DFT results

DD-RSH-CAM run on wurtzite AlN (P63mc), interstitial Ti finished: transition level above valence band (+4/+3) = 1.13 eV, transition level below conduction band (+4/+3) = 5.34 eV, transition level above valence band (+3/+2) = 2.75 eV, transition level below conduction band (+3/+2) = 3.72 eV, transition level above valence band (+2/+1) = 4.63 eV, transition level below conduction band (+2/+1) = 1.84 eV
HSE06 run on galena (PbS) (Fm-3m), sulfur-site fluorine (remark: further charges may be stable) finished: transition level above valence band (+1/0) = 0.81 eV, transition level below conduction band (+1/0) = 0.00 eV
r²SCAN with HSE06 band edges run on Hf2RuPdBi2 (I-42d), Hf vacancy (remark: further charges may be stable) finished: transition level above valence band (-1/-2) = 0.22 eV, transition level below conduction band (-1/-2) = 0.33 eV, transition level above valence band (-2/-3) = 0.34 eV, transition level below conduction band (-2/-3) = 0.21 eV, transition level above valence band (-3/-4) = 0.50 eV, transition level below conduction band (-3/-4) = 0.05 eV
r²SCAN with HSE06 band edges run on barium magnesium arsenide (BaMg5As4) (P-3m1), barium self-interstitial (remark: further charges may be stable) finished: transition level above valence band (+2/+1) = 1.32 eV, transition level below conduction band (+2/+1) = 0.06 eV, transition level above valence band (+1/0) = 1.37 eV, transition level below conduction band (+1/0) = 0.02 eV
r²SCAN with HSE06 band edges run on kesterite Ag2ZnGeS4 (I-4), germanium-site antimony finished: transition level above valence band (+1/0) = 1.24 eV, transition level below conduction band (+1/0) = 0.92 eV, transition level above valence band (0/-1) = 1.56 eV, transition level below conduction band (0/-1) = 0.60 eV
r²SCAN+rVV10 with HSE06 band edges run on Ba2GeSb4S10 (P42/mbc), antisite barium on the antimony sublattice, 8h site at (0.04, 0.84, 0) finished: transition level above valence band (+1/-1) = 0.32 eV, transition level below conduction band (+1/-1) = 1.53 eV
DD-RSH-CAM run on CuGaTeSe (Cc), Cu vacancy finished: transition level above valence band (0/-1) = 0.04 eV, transition level below conduction band (0/-1) = 1.72 eV
HSE06 run on α-PbO2-type SnO2 (Pbcn), oxygen-site carbon (remark: further charges may be stable) finished: transition level above valence band (0/-1) = 3.10 eV, transition level below conduction band (0/-1) = 0.04 eV